Computed values

| Compound | Symmetry | Case | Method | Electronic density of states near the Fermi level (within about 0.4 eV) [states/eV per atom] | Spin polarization ratio near the Fermi energy [%] | Total spin magnetic moment of the cell [μB] | Maximum spin magnetic moment on a single atom [μB] |
|---|---|---|---|---|---|---|---|
| MnCo4In | F-43m | Co_Mn^0 defect, 24 atoms per supercell | DFT (r2SCAN) | 0.886 | -62.54 | 41.76 | 3.843 |